Simulation summary

| compound | case | theory | remark | ionization energy [eV] |
|---|---|---|---|---|
| Sb2STe2 | nanosheet, -1.2% equibiaxial in-plane strain | PBE0@PBE | - | 5.82 |
| Mo2SSe3 | sheet, +4% uniaxial strain along a shortest lattice vector | PBE | doubtful | 5.34 |
| InBiSb2Te6 | nanosheet | PBE+D3 | doubtful | 4.92 |
| YTeI | sheet, on the lattice of BiTeI | PBEsol | doubtful | 6.25 |
| SnGeS4 | nanosheet, in the SnGeSe4 lattice | PBE | - | 6.85 |
| MoWS2Se2 | nanosheet, uniaxial strain of +3.2% parallel to the shortest primitive vector | PBEsol+SOC | - | 5.40 |
| WTe2 | nanosheet, +3% uniaxial strain along the shortest lattice vector, other dimensions fixed | HSE06@PBE | - | 4.81 |
| GeSb2S2Te2 | nanosheet | PBE | doubtful | 4.85 |
| YOCl | nanosheet, in the BiOCl lattice | RPBE | - | 7.66 |
| PtSnSe4 | nanosheet | PBEsol | - | 5.44 |
| GeTaVS6 | nanosheet | r2SCAN | - | 5.65 |
| In4TeSeS2 | nanosheet | B3LYP+D3(BJ)-ATM | doubtful | 6.33 |
| WMoS4 | sheet, -0.75% biaxial strain in its plane | PBEsol | - | 5.82 |
| PbP | nanosheet | HSE06 | - | 5.62 |
| YLaGeI2 | nanosheet, -0.75% equibiaxial in-plane strain | PW91+SOC | doubtful | 4.76 |
| GeSe | nanosheet, +3.2% equibiaxial in-plane strain | LDA | - | 4.90 |